First-principles data

HISS run on C3H5N3O8 (Cmc2_1), P = 4 GPa (remark: doubtful) finished: CBM effective mass = 5.79 m₀
r2SCAN+D3(BJ) run on HfZrPtS6 (hafnium zirconium platinum sulfide) (P3m1) finished: CBM effective mass = 0.64 m₀
HSE06 run on CaCdC2O6 (R-3), on the lattice of CaMgC2O6 finished: CBM effective mass = 1.06 m₀
GLLB-SC run on Cd6S2Se3Te (Pm), -0.8% axial strain in the [001] direction finished: CBM effective mass = 0.11 m₀
HLE17 run on Mg2ZrSnO6 (R3) finished: CBM effective mass = 1.25 m₀
PBEsol run on Mg2Zn3S2Te3 (R3m), -3% uniaxial strain along [1-100] finished: CBM effective mass = 0.17 m₀
rev-vdW-DF2 run on MgSn5O6 (P4mm), -2% biaxial strain in the (001) plane finished: CBM effective mass = 0.40 m₀
MS0 run on AgCdAlTe3 (silver cadmium aluminum telluride) (Cm) finished: CBM effective mass = 0.11 m₀